Computed values

r2SCAN+U predicts that monoclinic CaTi₄O₈ (No. 12) has a Curie Weiss temperature of 78 K.
r²SCAN predicts that Zn3BeS4 (R3m) has an elastic constant (C11) of 139 GPa, an elastic constant (C12) of 54.9 GPa, an elastic constant (C13) of 46.6 GPa, an elastic constant (C33) of 165 GPa, an elastic constant (C44) of 35.1 GPa and an elastic constant (C14) of 12.8 GPa.
r2SCAN+rVV10 shifted to the HSE06 gap gives C13H14Cl2N2O2RuS (P-1) a refractive index at long wavelengths of 1.89, an electronic permittivity of 3.56, a refractive index at 589 nm of 1.95, a birefringence at long wavelengths of 0.127, a birefringence at 589 nm of 0.152 and a Abbe number of 17.
r2SCAN+rVV10 predicts that orthorhombic Y₅PtBi₂ (No. 62) has a mean Bader charge (Y) of 1.43 e, a mean Bader charge (Pt) of -3.15 e and a mean Bader charge (Bi) of -2.00 e.
r²SCAN predicts that monoclinic MoTe₂O₇ (No. 14) has an electron mass (at 3° from the normal to the ab plane) of 1.7 m_e, an electron mass (along b) of 5.6 m_e and an electron mass (at 3° from a) of 31 m_e.
r²SCAN gives Li2MnPuSe4 (P2/m) a magnetisation of 0.60 T and a spin polarisation at Fermi level of 100 %.
r²SCAN gives tetragonal KNa₂AsO₄ (No. 121) a formation energy of -1.9 eV/atom.
r²SCAN gives cubic DyGa₃ (No. 221) a mean Bader charge (Dy) of 1.34 e and a mean Bader charge (Ga) of -0.45 e.